First-principles data

crystal & symmetry & theory & phonon contribution to the basal-plane electrical resistivity at 300 K [μΩ·cm] & phonon contribution to the c-axis resistivity at 300 K [μΩ·cm] & e-ph coupling constant & electronic mean free path ℓ at 300 K [nm] \\
\hline
Ta2ZrTiN4 & P3m1 & DFT-r2SCAN & 79.40 & 56.58 & 0.767 & 3.216 \\
TiNi2Al3 & P4/mmm & DFT-r2SCAN & 13.82 & 16.74 & 0.270 & 9.957 \\
Sc₂S & P3̄m1 & DFT-r2SCAN & 54.01 & 45.61 & 0.352 & 3.411 \\
ScZrRh₂ & P4/mmm & DFT-r2SCAN & 22.08 & 19.60 & 0.599 & 4.918 \\